rhombohedral Al7S10 (space group R32)
functional: r²SCAN
mean Bader charge (Al): 2.30 e
mean Bader charge (S): -1.57 e

cubic Mg13Ga16 (space group I-43m)
functional: r²SCAN
mean Bader charge (Mg): 1.45 e
mean Bader charge (Ga): -1.18 e

Na3Cr3USe8 (space group R-3m)
functional: r²SCAN
mean Bader charge (Na): 0.86 e
mean Bader charge (Cr): 1.27 e
mean Bader charge (U): 1.94 e
mean Bader charge (Se): -1.04 e

PaPuSe4 (space group P4/mmm)
functional: r²SCAN+rVV10
mean Bader charge (Pa): 2.18 e
mean Bader charge (Pu): 1.74 e
mean Bader charge (Se): -0.98 e

tetragonal ordered CdGe0.5Si0.5As2 (space group I-4)
functional: r²SCAN+rVV10
mean Bader charge (Cd): 0.56 e
mean Bader charge (Ge): 0.55 e
mean Bader charge (Si): 1.38 e
mean Bader charge (As): -0.76 e

trigonal Ba2Fe2AlF11 (space group P3_2)
functional: r²SCAN+U
mean Bader charge (Ba): 1.77 e
mean Bader charge (Fe): 1.58 e
mean Bader charge (Al): 2.63 e
mean Bader charge (F): -0.85 e

orthorhombic ZrPtZn (space group Cmcm)
functional: r²SCAN
mean Bader charge (Zr): 1.77 e
mean Bader charge (Pt): -1.82 e
mean Bader charge (Zn): 0.05 e

rhombohedral Ca3SF3 (space group R-3)
functional: r²SCAN
mean Bader charge (Ca): 1.54 e
mean Bader charge (S): -1.52 e
mean Bader charge (F): -0.88 e

hexagonal Zr4AuC2P (space group P-6m2)
functional: r²SCAN
mean Bader charge (Zr): 1.81 e
mean Bader charge (Au): -1.38 e
mean Bader charge (C): -2.14 e
mean Bader charge (P): -1.57 e

ZrVP (space group Pnma)
functional: r²SCAN
mean Bader charge (Zr): 1.36 e
mean Bader charge (V): 0.56 e
mean Bader charge (P): -1.92 e

ZnScGaO4 (space group Imma)
functional: r²SCAN
mean Bader charge (Zn): 1.34 e
mean Bader charge (Sc): 2.09 e
mean Bader charge (Ga): 1.97 e
mean Bader charge (O): -1.35 e

rhombohedral Rb3Na3ZnF8 (space group R-3m)
functional: r²SCAN
mean Bader charge (Rb): 0.88 e
mean Bader charge (Na): 0.90 e
mean Bader charge (Zn): 1.48 e
mean Bader charge (F): -0.86 e